DFT results

## carbon interstitial impurity at the (101) twin interface in MnP-type NiSi, A = 1.01 nm² per solute
r²SCAN results
remark: not checked against measurements
interstitial segregation energy from bulk NiSi at the lowest-energy segregation site (negative if exothermic): -1.35 eV